DFT results

GdAuSe<sub>2</sub> (P-42<sub>1</sub>m) by DFT (r2SCAN) => mean Bader charge on gadolinium atoms 1.85 e, mean Bader charge on gold atoms -0.11 e, mean Bader charge on selenium atoms -0.87 e
ZnCr<sub>2</sub>Se<sub>2</sub>S<sub>2</sub> (F-43m) by DFT (r2SCAN) => mean Bader charge on zinc atoms 0.91 e, mean Bader charge on chromium atoms 1.36 e, mean Bader charge on selenium atoms -0.81 e, mean Bader charge on sulfur atoms -1.00 e
rhombohedral Sb2Se3 (R-3m) by r2SCAN+rVV10 => mean Bader charge on antimony atoms 0.98 e, mean Bader charge on selenium atoms -0.66 e
delta-Ga<sub>2</sub>O<sub>3</sub> by DFT (r2SCAN) => mean Bader charge on gallium atoms 2.00 e, mean Bader charge on oxygen atoms -1.33 e